SnSeS (P2/m, No. 10) by r2SCAN+rVV10 → calculated Kane energy EP of the lowest direct interband transition 0.00 eV, calculated offset of the absorption edge above Eg 0.63 eV
BaEu2SiO5 (I4/mcm) by r2SCAN meta-GGA → formation energy per atom -3.2 eV atom⁻¹